LAK on r2SCAN geometries predicts that an O atom (neighbours Ga at 1.81 Å (which has 4 O), Zn at 1.87 Å (4 O), Zn at 2.07 Å (5 O); 2.63 Å from the defect) at an O vacancy (charge +2; the missing O was bonded to 2 Ga and 2 Zn; nearest metals Ga at 2.2 Å, Zn at 2.4 Å, Zn at 2.5 Å, Ga at 2.6 Å and Ga at 3.2 Å) in amorphous Ga-Zn-O with Ga:Zn = 1:1 (remark: such values missed their lab check; a learned potential made the glass) has a C_Q(¹⁷O) of 4.40 MHz and a quadrupole asymmetry parameter η of 0.31.
PBEsol on rescaled r2SCAN geometries predicts that an isolated 1.25 nm thick (110) slab of platinum dialuminide (PtAl₂) in Fm3̄m, no. 225 (6 atomic layers, 300 K, current along [001]) (remark: not checked against measurements) has a width-normalised ballistic conductance for a chemical potential shift of -0.2 eV of 13.0 G₀/nm, a width-normalised ballistic conductance for a chemical potential shift of -0.1 eV of 12.9 G₀/nm, a width-normalised ballistic conductance for a chemical potential shift of +0.1 eV of 11.4 G₀/nm and a width-normalised ballistic conductance for a chemical potential shift of +0.2 eV of 10.8 G₀/nm.
r²SCAN predicts that an O atom (bonded to 4 Zn; 3.07 Å from the defect) at an O vacancy holding one H (charge +1; as H on metal; the missing O was bonded to 1 In and 3 Zn; nearest metals In at 2.0 Å, Zn at 2.1 Å, Zn at 2.3 Å, Zn at 3.1 Å and Zn at 3.2 Å) in amorphous In-Zn-O with In:Zn = 1:5 (remark: such values missed their lab check; a learned potential made the glass) has a C_Q(¹⁷O) of 1.88 MHz and a quadrupole asymmetry parameter η of 0.65.
r2SCAN on r2SCAN+rVV10 geometries predicts that a Cl atom (bonded to Ge of the surface) of the adsorbed product of the step Ge-H* + BCl3 → Ge-Cl* + BHCl2 on H-terminated Ge(100)-(2×1) (one H per dimer atom) (coverage 0.78 per nm²) (remark: the product may have lower forms) has a Bader atomic charge q(Cl) in the electronic ground state of -0.57 e, a QTAIM charge of Cl in the presence of the core hole, including the hole's charge of 0.08 e and a gain in QTAIM electron population of the adsorbate due to the core hole (exaggerates the charge transfer) of 0.36.
PBE0-D3(BJ) on r2SCAN+rVV10 geometries gives the reaction Si-H + CH3OH → Si-OCH3 + H2 of one molecule with one Si-H bond in amorphous hydrogenated silicon with 10 at.% hydrogen content (simulated as H₁₂Si₁₀₈) (at one 1.49 Å bond picked for a low product, with the attacked Si bonded to 1 H and 3 Si, and the leaving H to 1 Si) (remark: a learned potential made the glass) a calculated gamma-point energy gap of the simulation cell before exposure to the molecule of 2.23 eV, a calculated Γ-point electronic gap of the cell in the initial state (molecule in place, not yet reacted) of 2.23 eV, a calculated Γ-point band gap of the cell at the transition state of 2.23 eV and a calculated Γ-point band gap of the product supercell of 2.22 eV.
HSE predicts that near-interfacial V_O defect containing 2 added H atoms, a-HfO₂ on a-Al₂O₃ (0.1 Å into the amorphous Al2O3 from interface 1) (remark: one site in one model) has a total spin magnetic moment (q = +1) of 1 μB and a largest Hirshfeld-projected spin on any one atom, an Al atom, charge state +1 of 0.35 μB.
HSE gives interstitial O defect near the a-Al₂O₃/β-Ga₂O₃ interface with (2̄01) orientation (4.2 Å into the β-Ga2O3 from interface 1, bonded to 2 O at charge +2, bonded to 3 Ga at charge -2) (remark: one site in one model; its depth differs with its charge; this method missed its lab check) a (+1/0) charge transition level above the a-Al₂O₃ VBM of 0.74 eV and a separation between the amorphous Al₂O₃ conduction-band edge and the +1/0 trap level, EC − Et of 4.69 eV.
HSE06 ΔSCF on r2SCAN+rVV10 geometries predicts that an O atom (bonded to C and Si, and to Ti of the surface) of intact adsorbed SiMe3(OMe) on bare, unpassivated (101) surface of the anatase polymorph of TiO₂ (coverage 0.86 per nm²) (remark: its lab check passed, but had no case like this) has an O 1s BE (vs. E_vac of the adsorbate-free surface, one-point calibration to experiment) of 538.16 eV and an O 1s CLS relative to the substrate component of 2.52 eV.
HSE predicts that an iron–oxygen defect pair (Fe_Ga–O_N) in wurtzite gallium(III) nitride in P6₃mc, no. 186 (charge 0, spin 2, about Cs symmetry, nucleus: Ga with 4 N at 1.91 to 1.97 Å, 3.18 Å from the atom with the most spin, mean of 2 alike) (remark: the isotropic part lacks core polarization) has an isotropic hyperfine parameter a(⁶⁹Ga) of 5.11 MHz and an anisotropic part (A∥ − a_iso)/2 of the ⁶⁹Ga hyperfine interaction of 0.63 MHz.
HSE06 on r2SCAN geometries predicts that an isolated Ni atom dissolved in bond-switching-generated amorphous SiO₂ of standard density (mean over cells' lowest sites) (remark: not checked against measurements; the glass is a bond-switching model) has a transition level ε(+2/+1) measured from the VBM of 2.30 eV, a transition level ε(+1/0) measured from the VBM of 5.00 eV and an acceptor ionization energy (0/-1) of 5.71 eV.
r2SCAN+rVV10 predicts that 1L-WS₂ on polar 1L α-In₂Se₃ (√7×√7 on 2×2 cells, rotated by 19°, the polar layer strained to fit, the polar layer's dipole away from WS2, which lies on its sixfold side) (remark: not checked against measurements) has a valence band edge with respect to the vacuum above, at K of the supercell's folded zone of -5.954 eV, a VBM weight on layer 1 from the bottom of 0.00 %, a VBM weight on layer 2 from the bottom of 100 %, an EC(supercell Γ) − E_vac(top) of -5.608 eV, a fraction of the CBM probability density in layer 1 from the bottom of 75 % and a fraction of the CBM probability density in layer 2 from the bottom of 25 %.
r2SCAN+rVV10 predicts that the band of the O-H stretch of hydrogen-bonded OH bonded to two Hf (the higher in wavenumber of 2 such; one mode per cell) at the reacting site after the step O-H* + Si(nPr)Cl3 → O-Si(nPr)Cl2* + HCl on hydroxylated (1̄11) surface of monoclinic HfO₂ with 2.3 terminal OH/nm² and 2.3 bridging OH/nm² (1.3 nm² cell) (remark: not checked against measurements; the product may have lower forms) has an infrared intensity per cell for polarization perpendicular to the surface of 43 km/mol.
r2SCAN+rVV10 gives the reaction Se-Se + CH3OH → Se-OCH3 + H-Se of one molecule with one Se-Se bond in amorphous GeSe2 (at one 2.35 Å bond picked as typical, with the attacked Se bonded to 1 Se and 1 Ge, and the leaving Se to 1 Se and 1 Ge at an angle of 100° to the bond, at the transition state) (remark: a learned potential made the glass; the highest of 2 saddles) a Bader effective charge of the Se being attacked of 0.19 e, a Bader charge on the leaving Se atom of 0.05 e, a Bader charge of the molecule-derived O of -1.04 e and an atoms-in-molecules (AIM) net charge of the transferred hydrogen of 0.10 e.
GGA-PBEsol predicts that niobium(IV) carbide (NbC) in Fm3̄m, no. 225 (in tension along [100], other stresses relaxed) (remark: past the first instability in r2SCAN) has a tensile Cauchy stress σ at a strain of 22.5% of 40.9 GPa.
CCSD(T)//ωB97X-D3(BJ) gives the gas-phase proton-transfer reaction SiH₂Cl₂ + PH₃ → PH₂SiHCl₂ + H₂ (remark: the same calculation in ωB97M-V missed its lab check on activation energies) an activation enthalpy ΔH‡ at 298 K for the singlet pathway from isolated reactants of 236.6 kJ mol⁻¹.
optB86b-vdW predicts that a parallel bilayer of CdI2-type ZnBr2 on HfSe2 in AbC CaB stacking (sites lettered from the bottom, anions in capitals, strained to a common lattice) (remark: not checked against measurements; sensitive to the choice of valence shells) has a stacking energy relative to AbC AbC of 68.11 meV per unit cell and an interlayer spacing d (between the facing atomic planes) of 3.732 Å.
r²SCAN predicts that a chlorine–phosphorus defect pair (Cl_C–P_Si) in 4H-carborundum in P6₃mc, no. 186 (in its lowest form at each charge) (remark: not checked against measurements) has a lowest eigenvalue of the elastic dipole tensor in charge state +1, with the Fermi level at the VBM (positive for lattice expansion) of 13.7 eV, a P2 (principal elastic dipole components ordered P1 ≤ P2 ≤ P3, positive = expansive), q = +1, EF = E_VBM of 16.3 eV and a largest principal value of the elastic dipole tensor in charge state +1 with the Fermi level at the VBM (positive for lattice expansion) of 19.3 eV.
HSE06 on r2SCAN geometries gives an O atom (bonded to 3 Ga; 3.07 Å from the defect) at an O vacancy (charge 0; the missing O was bonded to 2 Ga and 1 Zn; nearest metals Ga at 1.6 Å, Ga at 1.7 Å, Zn at 2.6 Å, Ga at 3.0 Å and Ga at 3.3 Å) in amorphous Ga-Zn oxide (Ga:Zn = 5:1) (remark: such values missed their lab check; a learned potential made the glass) a C_Q(¹⁷O) of 4.83 MHz.
r²SCAN gives silicon-site copper (Cu_Si) in sinoite (disilicon dinitride oxide) (net spin 4 μB at charge +1 and 3 μB at charge 0) (remark: one charge would lose its carrier to a band; from an extrapolated curve; such barriers missed their lab check, and real ones can be far lower) an activation barrier for capture of a hole at charge 0, Marcus model of 0.19 eV.
r2SCAN ΔSCF on r2SCAN+rVV10 geometries predicts that an O atom (in AlClHO; bonded to H and Al; accepting an H bond from O) of the adsorbed product of the step O-AlCl2* + H2O → O-AlCl(OH)* + HCl (earlier: AlCl3 monomer binds at O-H and loses Cl as HCl) on hydroxylated h-La₂O₃(0001) with 10.0 OH nm⁻² (coverage 0.83 per nm²) (remark: not checked against measurements; one of several forms of this termination; the surface is metastable, as it has a lower form; the product may have lower forms; a little less sure, as it converged slowly) has an O 1s core-level shift with respect to O bound to 2 H atoms in gaseous H₂O of -4.27 eV and a final-state effect on the O 1s core-electron binding energy shift from O bonded to 2 H in gaseous H₂O of -2.33 eV.
PBE0-D3(BJ)/SMD//B3LYP-D4 gives the aqueous cleavage of the Si-N bond of Si(OH)2F-NHSiH3 (a cluster model of silicon nitride) by HF with H3PO4 (3 further explicit waters, etchant at 1 mol/L, its parts already together, associative path) (remark: this method missed its lab check) a ΔGRC relative to isolated reactants (T = 25 °C) of 6.8 kJ mol⁻¹, a G_rel of the 1st TS (forming Si–O bond, 25 °C, zero at separated reactants) of 47.1 kJ mol⁻¹, a ΔG of the first intermediate (adduct) vs. separated reactants at 25 °C of 3.3 kJ mol⁻¹, a G_rel of the second TS (H transfer and Si–F bond formation, 25 °C, zero at the isolated reactants) of 48.9 kJ mol⁻¹, a ΔG(separated reactants → adduct Int2) at 25 °C of -7.2 kJ mol⁻¹ and a ΔG(TS3, Si–O cleavage) vs. separated reactants at 25 °C of 15.3 kJ mol⁻¹.
DD-RSH-CAM predicts that zirconium-site palladium (Pd_Zr) in ordered Hf₀.₅Zr₀.₅O₂ in Cmmm, no. 65 has a shortest Pd–O separation, defect charge 0 of 2.01 Å, a Pd off-site displacement, q = 0 of 0.00 Å, a shortest Pd–O separation, defect charge -1 of 2.02 Å, a Pd off-site displacement, q = -1 of 0.00 Å, a shortest Pd–O separation, defect charge -2 of 2.20 Å and a Pd off-site displacement, q = -2 of 0.00 Å.
RPBE + harmonic transition-state theory on rescaled rev-vdW-DF2 geometries and vibrations predicts that outward diffusion of S at the Si-terminated C54-TiSi2(111) surface (axes a < b < c, 1.5 S atoms/nm², from its most stable site up to 2.15 Å deep to that on the surface) (remark: not checked against measurements; the clean surface is partly reconstructed; a host atom moved far off its site; metastable, as a structure with a displaced host atom lies lower; the saddle leads to a state with a displaced host atom) has a log10 of the rate coefficient in 1/s at 200 °C of 9.9, a log10 of the rate coefficient in 1/s at 300 °C of 10.4 and a log10 of the rate coefficient in 1/s at 400 °C of 10.7.
RPBE on r2SCAN+rVV10 geometries gives a shorted capacitor of polar (Pca21) ZrO2 (001) between Mo(110) electrodes (8 cation planes thick, bcc Mo strained to fit the film, abrupt single-domain model, polarization counted from cubic fluorite, with 1/2 N added for each outermost cation at its top interface, at the top electrode) (remark: the same calculation in r2SCAN+rVV10 missed its lab check; includes any change in the interface's bonding) an electron barrier change ΔΦn upon polarization switching (away from the electrode minus toward it) of 0.59 eV.